{"compound": "MoIr3", "space_group": "P63/mmc", "method": "mBEEF", "density of states within about 0.4 eV of the Fermi level [states/eV per atom]": 0.622}
{"compound": "Ta2WMoN4", "space_group": "P3m1", "method": "r2SCAN", "density of states within about 0.4 eV of the Fermi level [states/eV per atom]": 0.293}